DFT results

- ZB InP, Li_In, charge -2, Td symmetry, local vibrational mode: the 3rd highest of 3, 3-fold degenerate, in a phonon gap: RPBE at r²SCAN's lattice (remark: its lab check passed, but had no case like this) harmonic mode frequency ω (64-site supercell, Brillouin zone sampled at one point) 224 1/cm
- TiN(100) slab, bare before N was replaced by 2 O at 5.6 per nm², recoil ejection of O from the surface, kick along the outward normal to the O atom, which has 4 O-Ti bonds to the surface and lies 2.09 Å below the highest atom, 0.71 nm² cell at 0 K: DFT-r2SCAN (remark: not checked against measurements) neutral O removal energy at frozen geometry 8.64 eV
- a-SiO₂ with 4.1 F atoms/nm², etch step (*O)2SiF2 + HF(g) + NH3(g) → (*O)SiF3 + *OH + NH3(g) (HF breaking the Si-O back bond, with NH3 as the proton's relay; once the site has reacted with 1 HF), at the Si that starts bonded to F at 1.56, F at 1.57, O at 1.60 and O at 1.60 Å, whose 1.60 Å bond breaks, 1.45 nm² cell: HSE06-D3(BJ)//r²SCAN+rVV10 with a ωB97M-V cluster correction (remark: not checked against measurements; one patch of a glass that a learned potential made; one site of one small amorphous model; the surface is metastable, as it has a lower form) coadsorption energy E_coads of both reactant molecules (negative = bound) -1.06 eV, ΣE(isolated products) − ΣE(isolated reactants) -0.64 eV, energy of reaction from infinitely separated reactants to surface-bound products prior to desorption -1.18 eV, desorption energy of the gas-phase product 0.54 eV
- A-type La₂O₃, Hᵢ-Zr_La, charge +2, C1 symmetry: PBEsol at r²SCAN's lattice (remark: the structure may be metastable in r2SCAN; further local modes may be missing) H-O bond distance at the defect site 1.014 angstrom, H···O distance from the defect H atom to the nearest acceptor it points toward 1.614 angstrom
- the reaction SiCl3OC(CH3)(CHC(CH3)(O))* → SiCl2OC(CH3)(CHC(CH3)(O))* + Cl* on Co/Si-terminated CoSi2(110): RPBE//rev-vdW-DF2 (remark: not checked against measurements; a lower, chelated state may have been missed) energy change of the surface reaction, each species adsorbed on its own -0.63 eV
- SiF3N(CH3)2 adsorbed on Si-terminated ZrSi2(021) (axes c < a < b): rev-vdW-DF2 (remark: this method missed its lab check on binding energies) G_ads (harmonic), 10 Pa, 200 °C 0.76 eV, G_ads (harmonic), 10 Pa, 300 °C 1.01 eV, G_ads (harmonic), 10 Pa, 400 °C 1.26 eV
- a-Ga-Zn-O (cation ratio Ga:Zn = 1:2), O atom (bonded to 1 Ga and 2 Zn; 2.93 Å from the defect) at an O vacancy with one H 3.9 Å away (charge -1; as H on metal; the missing O was bonded to 4 Zn; the metals nearest to the vacant site are Zn at 1.6 Å, Zn at 1.8 Å, Zn at 1.9 Å, Zn at 2.1 Å and Zn at 2.9 Å): HSE06 on r²SCAN geometries (remark: such values missed their lab check; a learned potential made the glass; it may ionize in a larger cell; metals trap two of the electrons, and in HSE06 such forms are almost never as stable as charge +1) C_Q(¹⁷O) 5.57 MHz
- clean c-TaN(100) with a distorted structure, N atom (bonded to 3 Si, and to Ta of the surface) of intact adsorbed trisilylamine, coverage 0.65 per nm²: PBEsol ΔSCF on r²SCAN+rVV10 geometries (remark: not checked against measurements; the thin slab distorts; the surface is metastable, as it has a lower form; the slab is probably too thin, so it may be 0.4 eV off; at best metastable, as a reacted form is lower; a bond of the surface opens) XPS chemical shift of N 1s vs. N bonded to 3 Si in SiH₃(NSi₂H₆)(g) (adsorbate-free surface work function added) -1.94 eV
- Si₃H₈(a) → SiH₃SiHSiH₃(a) + H(a) on Si-terminated t-MoSi₂(112) predosed to a coverage of 14.5 F atoms/nm², 1.24 nm² cell: harmonic transition-state theory on RPBE//rev-vdW-DF2 (remark: the surface itself rearranges; the layer rearranges into a lower form than its reference; the layer has a lower arrangement that the search missed; counts from the reactant's rearranged layer; may include a further rebuilding of the surface; the reactant is unbound in this method, so this means little) log10 of the forward rate constant in s⁻¹ at 200 °C -5.6, log10 of the forward rate constant in s⁻¹ at 300 °C -2.5, log10 of the forward rate constant in s⁻¹ at 400 °C -0.3
- monoclinic ZrO2 (P21/c), C on O's site next to Y on Zr's site, charge +2, spin 1/2, on the O site with 3 Zr at a mean 2.09 Å, about C1 symmetry, nucleus: Zr with 6 O at 2.07 to 2.24 Å and 1 C at 2.31 Å, 2.31 Å from the atom with the most spin: PBEsol on HSE06 geometries (remark: the isotropic part is numerically unsure by about 3 MHz; the isotropic part lacks core polarization) ⁹¹Zr isotropic hyperfine coupling constant -7.14 MHz
- HCOOH* → HCO* + OH* on the Ir(211) surface with 1.6 (EtCp) nm⁻² preadsorbed, 1.82 nm² cell: harmonic transition-state theory on RPBE//rev-vdW-DF2 log10 of the forward rate constant in s⁻¹ at 200 °C 3.5, log10 of the forward rate constant in s⁻¹ at 300 °C 5.0, log10 of the forward rate constant in s⁻¹ at 400 °C 6.1, log10 of the reverse reaction rate per site in s⁻¹ at unit coverages and 300 °C -1.7
- amorphous indium gallium zinc oxide with an atomic ratio of In:Ga:Zn = 2:1:3, In atom (bonded to 6 O; 3.97 Å from the defect) at an O vacancy (charge +2; the missing O was bonded to 2 In and 1 Zn; nearest metals Zn at 2.4 Å, Zn at 2.6 Å, In at 2.7 Å, In at 3.0 Å and In at 3.1 Å): LAK on r²SCAN geometries (remark: such values missed their lab check, which had only other elements; a learned potential made the glass) QCC C_Q for In-115 189 MHz